Simulation summary

cubic CaO(100) with a hexagonal InN(10-10) overlayer was studied in r2SCAN+rVV10 with HSE06 band edges, where its VBM of InN relative to CaO equals 1.21 eV and its CBM of InN relative to CaO equals -3.42 eV.
Pn-3m Cu2O(111) on Pmc21 InGaN2(100) [wurtzite (11-20)] was studied in r2SCAN+rVV10, where its work of separation per unit area equals 1.85 J m-2, its shortest nearest-neighbor distance across the interface equals 1.84 Å and its interface dipole (ID) equals 0.688 eV.
Within r2SCAN+rVV10 with HSE06 band edges, a film of δ-NbN(100) on orthorhombic Rb2P3(011) (remark: this method failed a lab check: a barrier's change between two metals on one substrate) is found to have an electron Schottky barrier of 0.793 eV and a hole Schottky barrier of 0.563 eV.
Within r2SCAN+rVV10, a trigonal CuScS2(11-20)/orthorhombic RuSb2(010) stack is found to have a work of separation per unit area of 0.826 J m-2, a shortest nearest-neighbor distance across the interface of 2.47 Å and an interface dipole (ID) of -0.254 eV.
CF on SnSe2 was studied in r2SCAN+rVV10, where its Eb equals 12.2 meV/Å², its d_int equals 3.10 Å and its interfacial dipole shift equals -0.0733 eV.
tetragonal LaInO in No. 129 was studied in r2SCAN, where its heat of formation equals -2.24 eV per atom.
Within r2SCAN+rVV10 with HSE06 band edges, orthorhombic Si2CN4(100) with a cubic CaO(100) overlayer is found to have a VBM of CaO relative to Si2CN4 of -1.28 eV and a CBM of CaO relative to Si2CN4 of -1.73 eV.
Within r2SCAN+rVV10, a cubic TiN(100)/tetragonal AcOBr(001) stack is found to have a shortest nearest-neighbor distance across the interface of 2.92 Å and an interface dipole (ID) of 0.138 eV.